Calculated properties

| crystal | symmetry | case | functional | result |
|---|---|---|---|---|
| hexagonal ZrN | P63/mmc | neutral boron in an interstitial position (B_i), 36-atom supercell, Zr-rich conditions | GGA-PBE | formation energy 3.87 eV |
| rhombohedral NaLiTaNbO6 | R3 | neutral vacancy on the oxygen sublattice (V_O) (3-fold site), 40-site supercell | HSE06@PBE | calculated widest gap near the Fermi level 3.892 eV; calculated gap between filled and empty levels 0.809 eV |
| AgZr2 | I4/mmm | (001) surface, 12.1 Å film | GGA-PBE | mean distance to the nearest neighbour 3.010 Å; distance between the film's outermost nuclei 9.843 Å; shortest distance between two atoms 3.002 Å |
| rhombohedral Li2TaNbO6 | R3 | - | SevenNet-l3i5 (machine-learned potential) | formation energy -2.59 eV/atom |